PBE+U predicts that the silver vanadium fluoride Ag<sub>3</sub>VF<sub>8</sub> [No. 63] has a computed gap between occupied and unoccupied bands at the sampled k-points (may overestimate the band gap, reported as 0 below 0.1 eV) of 0.17 eV.

PBE gives wurtzite AlN [P63mc] (+2.4% uniaxial strain along [11-20]) an E<sub>strain</sub> of 5.751 meV/atom and an axial stress under uniaxial loading (tensile positive) of 7.218 GPa.